Simulation summary

When Ti$_{2}$W$_{2}$CN (space group I-4m2, No. 119) is calculated with PET-OMAD-S (machine-learned potential) (remark: without LO-TO splitting), the highest phonon wavenumber at q = 0 (without LO–TO splitting) is 697 cm-1. We ran PET-OMAD-S (machine-learned potential) on AgPdZnSi$_{2}$ (space group C2, No. 5) and found that its polycrystalline shear modulus in the Voigt-Reuss-Hill approximation is 29.24 GPa, its Young's modulus E in the Hill approximation is 80.55 GPa, its enthalpy of mixing ΔH$_{mix}$ from the C2/m end members Pd$_{2}$ZnSi$_{2}$ and Ag$_{2}$ZnSi$_{2}$ is 13.44 meV per atom, its isotropic Poisson ratio (VRH) is 0.377, its longitudinal wave velocity of the polycrystalline aggregate is 4.688 km s⁻¹ and its polycrystalline shear wave velocity is 2.081 km s⁻¹. We ran DFT-HSE06 on FePt$_{2}$ (space group I4$_{1}$/amd, No. 141) and found that its DOS near E$_{F}$ (about ±0.4 eV) is 0.376 states/eV per atom, its spin polarisation in the vicinity of the Fermi level is -24.36 % and its maximum local spin moment is 3.582 μB. When the (100) surface of Y3Co (space group Pnma) (3.4 Å film) is calculated with DFT-HSE06, the DOS near E$_{F}$ (about ±0.2 eV) is 0.723 states/eV per atom. We ran PET-MAD-S 1.6 (machine-learned potential) on a neutral V$_\text{Se}$ center (site 1 of 2) in a sheet of Mo$_{2}$SSe$_{2}$Te (36-atom cell, chemical potentials of the pure elements) and found that its energy of formation is 2.70 eV. We ran DFT (LDA) on Zr3Se4Te2 (space group C2/m) (remark: doubtful: it includes the strain energy of another functional's geometry) and found that its ΔH$_{f}$ is -1.17 eV/atom. When CaPtAl$_{3}$ (space group Fmm2, No. 42) is calculated with PET-OMAD-S (machine-learned potential), the average volume per atom is 19.3 Å³/atom. When ScPtAg (space group P4/nmm, No. 129) is calculated with DFT-PBEsol (remark: without LO-TO splitting), the highest phonon wavenumber at q = 0 (without LO–TO splitting) is 233 cm-1. We ran DFT-HSE06 on dittmarite-type KH₂NiPO₅(100) (11.0 Å slab) and found that its magnetic moment is 0.20 Bohr magnetons per atom. When a (0001) slab of beta-diuranium trinitride (11.3 Å thick) is calculated with DFT-r2SCAN, the vacuum work function is 4.06 eV. When the (10-11) surface of Cu6Zn (space group R-3) (12.7 Å film) is calculated with DFT-HSE06, the DOS near E$_{F}$ (about ±0.2 eV) is 0.229 states/eV per atom. When the (101) surface of Ta2Al (space group I4/mcm) (5.9 Å film) is calculated with DFT-HSE06, the vacuum work function is 4.21 eV. We ran DFT-r2SCAN on HfTiRh$_{2}$Si$_{2}$ (space group Pmn2$_{1}$, No. 31) and found that its average volume per atom is 15.0 Å³/atom. In the lab, CuCNS (β, R3m) shows an optical gap of 3.6 eV (p-type, absorption edge at 345 nm, diffuse reflectance). When a Ti$_\text{Cu}$ center in 3R beta-CuCNS (space group R3m, No. 160) (1-in-16 replacement) is calculated with r2SCAN+D3(BJ)-ATM, the calculated largest E$_{g}$ near the Fermi energy is 0.885 eV and the calculated energy of the lowest unoccupied state relative to the highest occupied state is 0.832 eV. We ran PET-OMat-S (machine-learned potential) on a sheet of MoReS4 (space group Pc) (1 layer) (remark: doubtful: it includes the strain energy of another functional's geometry) and found that its ΔH$_{f}$ is -0.63 eV/atom. We ran DFT-PBEsol on a (100) slab of La$_{3}$Ni$_{2}$Ge$_{2}$ (space group Immm, No. 71) (10.6 Å thick) and found that its vacuum work function is 3.26 eV. When Zr$_{2}$S$_{3}$ (space group P-31c, No. 163) is calculated with r2SCAN+SOC, the DOS near E$_{F}$ (about ±0.4 eV) is 0.423 states/eV per atom. When V$_{2}$CuGa (space group P2$_{1}$/m, No. 11) is calculated with DFT-PBEsol, the ΔH$_{f}$ is -0.12 eV/atom. When Sb substituting for Te (site 3 of 8) in CdHg7Te8 (space group Cm) (1 in 24) is calculated with BEEF-vdW (remark: doubtful: it includes the strain energy of another functional's geometry), the substitutional energy is 0.90 eV. We ran DFT-PBEsol on HfZr$_{4}$CN$_{4}$ (space group Imm2, No. 44) and found that its ΔH$_{f}$ is -1.75 eV/atom. We ran DFT-r2SCAN on HfFeGe (space group I4/mmm, No. 139) and found that its DOS near E$_{F}$ (about ±0.2 eV) is 0.493 states/eV per atom, its spin polarisation in the vicinity of the Fermi level is 7.72 % and its maximum local spin moment is 2.323 μB. When a neutral Cr-on-P antisite in LaCrP2O8 (space group P-3) (36-atom cell) is calculated with LDA+U, the M$_{tot}$ per cell is 10 μB and the maximum local spin moment is 2.840 μB. When VB$_{3}$ (space group C2/m, No. 12) is calculated with DFT-HSE06 (remark: doubtful: it includes the strain energy of another functional's geometry), the ΔH$_{f}$ is -0.58 eV/atom. When Mo$_{3}$VSe$_{8}$ (space group P-6m2, No. 187) is calculated with HISS, the maximum local spin moment is 1.287 μB.